Simulation summary

At the DFT-PBEsol level, a neutral Si-on-Co antisite in ThCr2Si2-type LaCo2Si2 (I4/mmm) (25-atom cell) shows an electronic DOS in a window of about ±0.4 eV centered on the Fermi energy of 0.717 states/eV per atom.

According to OFR2, a neutral Pt vacancy in PtAgCu3 (I4mm) (45-atom cell) has an electronic DOS in a window of about ±0.4 eV centered on the Fermi energy of 0.381 states/eV per atom.

According to r²SCAN+D3(BJ), Nb2WSe4S2 (Cm) has an electronic DOS in a window of about ±0.4 eV centered on the Fermi energy of 0.293 states/eV per atom.

According to hybrid DFT (HSE06), Sc2Pd5Al (Pbam) has an electronic DOS in a window of about ±0.4 eV centered on the Fermi energy of 0.420 states/eV per atom.

At the DFT (r2SCAN) level, Ir12Cu12Al23Ga (Cmm2) shows an electronic DOS in a window of about ±0.4 eV centered on the Fermi energy of 0.088 states/eV per atom.

According to DFT (r2SCAN), a neutral vacancy on the Cu sublattice in Ni2CuIn (I-4m2) (32-atom host supercell) has an electronic DOS in a window of about ±0.4 eV centered on the Fermi energy of 0.780 states/eV per atom.

According to DFT (r2SCAN), PbSiC2 (Amm2) has an electronic DOS in a window of about ±0.4 eV centered on the Fermi energy of 0.214 states/eV per atom.

According to rev-vdW-DF2, a neutral Pt vacancy (next to 2 Pd, 8 Pt and 2 Ru) in RuPt6Pd (P4/mmm) (32-atom cell) has an electronic DOS in a window of about ±0.4 eV centered on the Fermi energy of 1.393 states/eV per atom.

According to optPBE-vdW, Y2Ru4BCP2 (C2/m) has an electronic DOS in a window of about ±0.4 eV centered on the Fermi energy of 0.466 states/eV per atom and a ΔH_mix relative to YRu2CP (Cmcm) and YRu2BP (Cmcm) of -1.287 meV/atom.

At the DFT (r2SCAN) level, a neutral Mo-on-V antisite in V2Mo7 (P-3m1) (36-atom cell) shows an electronic DOS in a window of about ±0.4 eV centered on the Fermi energy of 0.532 states/eV per atom.

According to DFT-PBEsol, Au on the Sc site (8-fold site) in Sc5Ge3 (P63/mcm) (substitution level 1/20) has an electronic DOS in a window of about ±0.4 eV centered on the Fermi energy of 0.675 states/eV per atom.

At the DFT-PBEsol level, Ag substituting for Au (next to 12 Pd) in Pd8Au3 (C2/m) (1 in 9) shows an electronic DOS in a window of about ±0.4 eV centered on the Fermi energy of 1.405 states/eV per atom.

According to hybrid DFT (HSE06), Mo substituting for W in Nb3WC4 (R-3m) (1 in 4) has an electronic DOS in a window of about ±0.4 eV centered on the Fermi energy of 0.299 states/eV per atom.

At the HSE12s level, Hf on the Ti site in ScTiIr (P31m) (substitution level 1/9) shows an electronic DOS in a window of about ±0.4 eV centered on the Fermi energy of 0.765 states/eV per atom.

According to optPBE-vdW, a neutral Pt-on-Co antisite defect (next to 6 Co and 6 Ni) in Co2PtNi3 (C2/m) (36-atom host supercell) has an electronic DOS in a window of about ±0.4 eV centered on the Fermi energy of 1.268 states/eV per atom, a spin polarization P close to the Fermi level of -57.46 %, a net magnetic moment of the simulation cell (spin only) of 32.54 μB and a max. atomic spin moment ms of 1.771 μB.

At the r²SCAN+SOC level, Hf on the Zr site (next to 6 C) in Zr8In2C3N3 (P-3m1) (substitution level 1/24) (remark: doubtful) shows an electronic DOS in a window of about ±0.4 eV centered on the Fermi energy of 0.254 states/eV per atom.

At the optPBE-vdW level, V10Ge7 (P-31m) shows an electronic DOS in a window of about ±0.4 eV centered on the Fermi energy of 0.817 states/eV per atom.

At the DFT (r2SCAN) level, TiMo5IrAg (Pmm2) shows an electronic DOS in a window of about ±0.4 eV centered on the Fermi energy of 0.938 states/eV per atom.

At the DFT (r2SCAN) level, YIr3Al2 (P6/mmm) shows an electronic DOS in a window of about ±0.4 eV centered on the Fermi energy of 0.573 states/eV per atom, an isotropic shear modulus μ (Hill approximation) of 101.7 GPa, an E_VRH of 258.9 GPa, an elastic stiffness coefficient c11 of 332.3 GPa, an elastic stiffness coefficient c12 of 104.1 GPa and an elastic stiffness coefficient c13 of 126.5 GPa.

At the HISS level, P on the N site in ZrWN (P4/nmm) (substitution level 1/8) shows an electronic DOS in a window of about ±0.4 eV centered on the Fermi energy of 0.543 states/eV per atom.

At the DFT-PBEsol level, Te on the Se site in TiSnS3Se (Imm2) (substitution level 1/6) shows an electronic DOS in a window of about ±0.4 eV centered on the Fermi energy of 0.288 states/eV per atom.

At the HISS level, Sc3Pd2NiSn3 (P-62m) shows an electronic DOS in a window of about ±0.4 eV centered on the Fermi energy of 0.236 states/eV per atom.

At the hybrid DFT (HSE06) level, a neutral Hf-on-Nb antisite defect in HfNbRh6 (P4/mmm) (32-atom host supercell) shows an electronic DOS in a window of about ±0.4 eV centered on the Fermi energy of 0.473 states/eV per atom.

At the DFT (r2SCAN) level, Y5C (R-3m) shows an electronic DOS in a window of about ±0.4 eV centered on the Fermi energy of 1.149 states/eV per atom.